compound & space group & functional & remark & result \\
\hline
ZnCd2MgSe4 & P-42m & HSE & - & theoretical electronic band gap 2.14 eV \\
Fe2Cu2Te3S & C2 & GGA-PBEsol & not the ground state; doubtful: the cells may differ in a second way, such as a distortion that only some of them made, so their differences needn't come from the stated change & lowest zone-centre optic mode frequency (negative when imaginary) 46.11 cm-1 \\